First-principles data

When an O atom (bonded to 3 Ga at 1.86 to 1.94 Å) (the lower in coupling of 2 such) in amorphous Ga₂O₃ (defect-free, quenched sample 4) is calculated with LAK on r2SCAN geometries (remark: such values missed their lab check; a learned potential made the glass), the ¹⁷O quadrupolar coupling constant C_Q is 5.49 MHz.